Crystal  Symmetry  Case  Theory  Remark  Result
Y2RuCu  Fm-3m  (110) surface  r²SCAN  on (110), next to Ru and Y  DFT-r2SCAN energy of side-by-side CH₄ dissociation products -1.02 eV
trigonal gadolinium bismuth oxide (Gd₈Bi₂O₁₅)  No. 164  -  r²SCAN  -  net spin moment 0.0 μB per atom
orthorhombic GeSe  -  -  r2SCAN+rVV10  -  shear modulus G 20 GPa; Young's modulus E 49 GPa
monoclinic Al₂LiMg₂PTe₄  No. 4  -  r²SCAN  -  bulk modulus K 42 GPa